First-principles data

r2SCAN meta-GGA predicts that interstitial Ni at the As core of the 30° Shockley partial in GaAs in F-43m (Burgers vector 1/6⟨112⟩, line along ⟨110⟩, glide plane (111), core structure: glide set, with its core atoms paired along the line, one defect per 16.0 Å of line) has a dNN(Ni) at the dislocation core, q = -1 of 2.23 Å, a q_Löwdin(Ni) at the dislocation core, defect charge q = -1 of 0.66 e, a Hirshfeld moment on the Ni atom at the dislocation core (q = -1) of 0.62 μB, a distance from the dislocation core center to the most stable site, q = -1 of 2.4 Å and a ΔV/V (Voronoi) of its most favorable site in the clean core (q = -1) of 1.7 %.
RPBE//rev-vdW-DF2 gives Ru(dmbd)(CO)3 adsorbed on Ru(10-15) (dmbd: 2,3-dimethylbutadiene) (remark: the same calculation in rev-vdW-DF2 missed its lab check) a surface binding energy of the adsorbate, Eb (negative if bound) of -1.39 eV and a formation energy (reference phases: Ru(s), CH4(g), H2O(g), H2(g)) of 10.80 eV.